According to r2SCAN+D3(BJ)-ATM, Sn substituting for As (4-fold site) in Ba3PAs (space group Cmmm) (1 in 6) has a M_tot per cell of 1 Bohr magnetons and a maximum local spin moment of 0.451 Bohr magnetons.